DFT results

Compound & Space group & System & Method & red–green coordinate a* & CIE 1976 colour parameter b* & C* value in CIELAB colour space & Flat-surface solar absorptance [%] & Luminous transmittance in daylight (10 nm film) [%] & Spectral bandwidth of optical hyperbolicity [eV] \\
\hline
hexagonal KMo$_3$S$_3$ & No. 176 & wavelength: 633, thickness: 10 & r²SCAN+rVV10 & 0.00 & -9 & 9 & 64 & 45 & 0.49 \\